At the r2SCAN+rVV10 level, HfF$_{4}$ on Si(100)-(2×1) with each dimer atom capped by a single H (intact molecule, surface coverage 0.85 nm^-2) shows a shortest bond from adsorbate Hf to surface H of 2.45 Å and a largest change in Hf–F bond distance upon adsorption of 0.024 Å.